Simulation summary

trigonal LiNbO3 by HSE06 hybrid DFT => computed band gap 5.04 eV; vs experiment: band gap = 4.2 eV (trigonal, single crystal)
ZnHfN2 (P3m1, trigonal), boron interstitial by r2SCAN meta-GGA => volume that one added B atom takes up 13.0 Å³, change of the cell's net moment with one B atom added 0.00 μB
TcGaSi (I4mm, tetragonal) by r2SCAN meta-GGA => bulk modulus 202 GPa
Pd5Sn2 (001) surface (Pnma, orthorhombic) by r2SCAN meta-GGA => surface energy 1.06 J/m²
ThTa2O7 (11-1) surface (C2/m, monoclinic) by r2SCAN meta-GGA => surface energy 0.99 J/m²
TiPtAl (P63/mmc), (11-24) surface by r2SCAN meta-GGA => work function 4.16 eV
HfZrRu2 (Fm-3m, cubic) by r2SCAN meta-GGA => density 11.49 g/cm³, energy above competing phases 2 meV/atom, cohesive energy 6.97 eV/atom, states at Fermi level 0.19 per eV per atom
Ca8Fe5Al3O20 (P1, triclinic) by r2SCAN+U => density 3.89 g/cm³, energy above competing phases 13 meV/atom
Ti2Ta2C3 (101) surface (C2/m, monoclinic) by r2SCAN meta-GGA => surface energy 2.18 J/m²
petedunnite (CaZnSi2O6) (C2/c) by HSE06 hybrid DFT => complexity factor of the electrons in HSE06 1, electron mass in HSE06, in the lightest direction 0.41 mₑ, electron mass in HSE06, in the heaviest direction 0.44 mₑ, least vertical distance from the electrons' band to the next, near its edge, in HSE06 2.48 eV, assured complexity factor of the electrons in HSE06 1, assured density-of-states mass of the electrons in HSE06 0.42 mₑ
TaSi (Fm-3m, cubic) by r2SCAN meta-GGA => density 10.30 g/cm³, cohesive energy 6.36 eV/atom, states at Fermi level 0.532 per eV per atom
Cu2CdGeTe2S2 (100) surface (C2, monoclinic) by r2SCAN+rVV10 (remark: may be polar) => surface energy 0.91 J/m²
Ni13Ga3Ge6 (P3121, trigonal) by r2SCAN meta-GGA => root-mean-square Fermi velocity 2.22 10⁵ m/s, plasma frequency along a 1.82 eV, plasma frequency along b 1.82 eV, plasma frequency along c 2.51 eV
Ti2Ge (P63/mmc), (0001) surface by r2SCAN meta-GGA => surface energy 1.81 J/m²
CsYS4 (P4/nbm) by r2SCAN+rVV10 => density 3.84 g/cm³, energy above competing phases 2 meV/atom, cohesive energy 4.38 eV/atom
Mg2Ge3O8 (C2/m, monoclinic) by derived from a search for surface states (r2SCAN) => share of the crystal's semilocal gap that the face keeps 97 %